DFT results

Calculations on CuNiScMg in F-43m, no. 216 with LDA yield a N(E) within ~0.4 eV of EF of 0.663 states/eV per atom.